Calculations on Ag2CrO2(PO4) [C2/m] with r2SCAN+U yield a principal EFG component Vzz at the Ag site of -10.9 ×10²¹ V/m², an electric field gradient asymmetry η at the silver nucleus of 0.50, a principal EFG component Vzz at the Cr site of -4.07 ×10²¹ V/m², an electric field gradient asymmetry η at the chromium nucleus of 0.76, a magnitude of the Cr quadrupole coupling constant of 14.8 MHz and a frequency of the uppermost Cr NQR line of 8.07 MHz.
With r2SCAN, we obtain for La2Pt4AgGa3 [P-4m2] a lanthanum 5d density of states at the Fermi energy per eV per lanthanum atom of 0.53, a lanthanum 4f density of states at the Fermi energy per eV per lanthanum atom of 0.081, a platinum 5d density of states at the Fermi energy per eV per platinum atom of 0.20, a silver 4d density of states at the Fermi energy per eV per silver atom of 0.052, a gallium 4s density of states at the Fermi energy per eV per gallium atom of 0.059 and a gallium 4p density of states at the Fermi energy per eV per gallium atom of 0.38.
Calculations on BaCuBr5 [C2/c] with r2SCAN + SOC yield a valence-band spin splitting of 0.00 meV, a valence-band spin-splitting constant of 0.00 eV Å, a SOC-induced conduction-band spin splitting of 0.00 meV and a spin-splitting strength α in the conduction band of 0.00 eV Å.
With r2SCAN, we obtain for LaMg2Ni3 [P6/mmm] a second-order elastic constant C11 of 156 GPa, a second-order elastic constant C12 of 64.6 GPa, a second-order elastic constant C13 of 43.2 GPa, a second-order elastic constant C33 of 130 GPa and a second-order elastic constant C44 of 33.7 GPa.
Calculations on Pr2Fe2O3S2 [I4/mmm] with r2SCAN yield a net non-4f magnetic moment of 0.00 μB per formula unit.
With r2SCAN, we obtain for CaLaPt2As2 [P-3m1] a La 5d orbital occupancy per atom of 2.0, an occupied La 5d band centre relative to EF of -2.89 eV, a La 4f orbital occupancy per atom of 0.2, an occupied La 4f band centre relative to EF of -1.82 eV, a Pt 5d orbital occupancy per atom of 9.1 and an occupied Pt 5d band centre relative to EF of -3.19 eV.
With r2SCAN, we obtain for K3DyY2O6 [C2/m] a hole effective mass along the a axis of 1.7 m₀, a b-axis hole mass mh,b of 1.8 m₀ and a hole effective mass mh* normal to the (001) plane of 7.0 m₀.
With r2SCAN, we obtain for La3Y2Ga3O12 [Ia-3d] a modulus of elasticity in shear of 63.4 GPa, a modulus of elasticity of 165 GPa, a negative ratio of transverse to axial strain of 0.30, a density of 5.85 g cm⁻³, a K of 141 GPa and a universal anisotropy index (5G_V/GR + KV/KR − 6) of 0.10.